Calculations on the solute element Cd at the (111)-oriented free surface of nickel (space group Fm-3m) (top-layer Cd_Ni substitution at the foot of the A step, unreconstructed (557) vicinal with 12.0 Å wide terraces, 1 Cd per 7.3 Å of step) with RPBE on rescaled PBEsol geometries yield a local magnetic moment on Cd of 0.0 Bohr magnetons.
With transition-state theory on optB88-vdW//r²SCAN+rVV10, we obtain for tetrakis(dimethylamido)molybdenum adsorbed on a full inhibitor layer of acetic acid (bound by AcOH + NH2* → C2H3O2* + NH3; 4.3 per nm²), less one molecule per cell, on amorphous Si3N4 surface with 4.3 NH2 nm⁻² and 4.3 NH nm⁻² (in-plane cell area 1.16 nm²) (remark: not checked against measurements; one patch of a glass that a learned potential made; the slab has a lower form; with estimated vibrations) a molecular desorption activation energy from the local Arrhenius slope at 250 °C of 0.91 eV, a lg(k_des/s⁻¹), molecular desorption, T = 150 °C of 7.7, a lg(k_des/s⁻¹), molecular desorption, T = 250 °C of 9.8 and a lg(k_des/s⁻¹), molecular desorption, T = 350 °C of 11.2.